Au on Ga's site in zinc-blende GaAs [F-43m] (charge +1, spin 3/2, about C3v symmetry, nucleus: As with 3 Ga at 2.46 to 2.47 Å and 1 Au at 2.53 Å, 2.53 Å from the atom with the most spin) was studied in DFT-HSE06 (remark: the ground state is unsure; the isotropic part lacks core polarization; in a test radical the isotropic part was over 25% off the all-electron value), where its Fermi contact hyperfine constant of ⁷⁵As equals 39.7 MHz and its axial hyperfine interaction parameter b for ⁷⁵As (where A∥ = a + 2b) equals 35.6 MHz.